Simulation summary

compound  space group  case  functional  result
K4CoMo3O12  P-1  -  r²SCAN+U  net spin moment 0.00 Bohr magnetons per atom
ZrTaC2  R-3m  -  PBEsol  E_form -0.85 eV/atom
BaRhP  P2_13  (201) surface plane  r2SCAN  surface energy per unit area 0.90 J/m^2
ordered Mg0.4Cd0.6Se  I-4m2  -  r²SCAN, for one domain at 0 K  magnitude of d33 along [001] 0.0 pC/N